Formula, System, Theory, Remark, Result
amorphous 1:2:1 indium-gallium-zinc oxide, "O atom (bonded to 2 In and 2 Ga; 2.84 Å from the defect) at an O vacancy holding one H (charge +1; as H on metal; the missing O was bonded to 1 In and 2 Ga; nearest metals Ga at 1.9 Å, In at 2.1 Å, Ga at 2.4 Å, Zn at 2.8 Å and In at 3.6 Å)", HSE06 on r2SCAN geometries, such values missed their lab check; a learned potential made the glass, NQCC C_Q for ¹⁷O -2.43 MHz
amorphous indium gallium oxide with an atomic In:Ga ratio of 1:5, "O atom (bonded to 2 In and 1 Ga; 3.63 Å from the defect) at an O vacancy (charge 0; the missing O was bonded to 1 In and 2 Ga; nearest metals Ga at 1.3 Å, Ga at 1.4 Å, In at 2.6 Å, Ga at 3.3 Å and In at 3.7 Å)", DFT (r2SCAN), such values missed their lab check; a learned potential made the glass, NQCC C_Q for ¹⁷O 5.53 MHz; quadrupolar asymmetry parameter η_Q 0.51
a-Ga2O3, "O atom (bonded to 3 Ga at 1.82 to 2.01 Å), pristine structure from quench run 7", HSE06 on r2SCAN geometries, such values missed their lab check; a learned potential made the glass, NQCC C_Q for ¹⁷O 6.39 MHz
amorphous In-Ga-Zn oxide (In:Ga:Zn = 2:3:1), "O atom (bonded to 2 Ga and 1 Zn; 3.10 Å from the defect) at an O vacancy with one H 3.0 Å away (charge -1; as H on metal; the missing O was bonded to 2 Ga and 1 Zn; the metals nearest to the vacant site are Zn at 1.8 Å, In at 2.0 Å, In at 2.5 Å, Ga at 3.3 Å and Ga at 3.5 Å)", LAK on r2SCAN geometries, "such values missed their lab check; a learned potential made the glass; metals trap two of the electrons, and in HSE06 such forms are almost never as stable as charge +1; includes a lasting rearrangement of the glass", NQCC C_Q for ¹⁷O 5.13 MHz
amorphous In-Ga-Zn oxide (In:Ga:Zn = 3:2:1), "O atom (bonded to 3 In; to 4 In without the defect; 2.52 Å from the defect) at an O vacancy (charge 0; the missing O was bonded to 2 In, 1 Ga and 1 Zn; nearest metals Zn at 1.5 Å, Ga at 1.7 Å, In at 2.2 Å, In at 2.7 Å and In at 3.2 Å)", HSE06 on r2SCAN geometries, such values missed their lab check; a learned potential made the glass, NQCC C_Q for ¹⁷O 4.40 MHz
amorphous In-Ga oxide (In:Ga = 1:2), "O atom (bonded to 3 Ga at 1.86 to 1.97 Å), defect-free, quenched sample 8", DFT (r2SCAN), such values missed their lab check; a learned potential made the glass, NQCC C_Q for ¹⁷O 5.63 MHz; quadrupolar asymmetry parameter η_Q 0.65
amorphous 1:1:2 indium-gallium-zinc oxide, "O atom (bonded to 1 In and 2 Zn; to 1 In and 3 Zn without the defect; 1.52 Å from the defect) at interstitial H (charge +1; as a hydroxyl; nearest metals Zn at 2.4 Å, Zn at 2.4 Å, Zn at 2.5 Å, In at 2.7 Å and Zn at 2.8 Å)", DFT (r2SCAN), such values missed their lab check; a learned potential made the glass; includes a lasting rearrangement of the glass, NQCC C_Q for ¹⁷O 2.77 MHz; quadrupolar asymmetry parameter η_Q 0.68
amorphous InGaZnO4 cooled from the melt at 270 K/ps, "O atom (bonded to 4 In; to 3 In without the defect; 3.96 Å from the defect) at interstitial H (charge +1; as a hydroxyl; nearest metals Ga at 2.4 Å, Zn at 2.5 Å, Ga at 3.2 Å, Ga at 3.3 Å and In at 3.4 Å)", HSE06 on r2SCAN geometries, such values missed their lab check; a learned potential made the glass, NQCC C_Q for ¹⁷O 3.78 MHz